DFT results

rMS-RPBEl predicts that a neutral Al vacancy in Pt2Al (I4/mmm) (27-atom cell, Al-rich) (remark: doubtful: it includes the strain energy of another functional's geometry) has a formation energy of 2.95 eV.